Simulation summary

interstitial H in amorphous In-Al-Zn oxide (In:Al:Zn = 3:1:2), mean over 3 sites with 2 Zn around the site by HSE06 hybrid DFT (remark: a learned potential made the glass; probably too shallow; leaves out levels buried in the valence band) -> filled Kohn-Sham level of H relative to the conduction band minimum (charge -1) -1.84 eV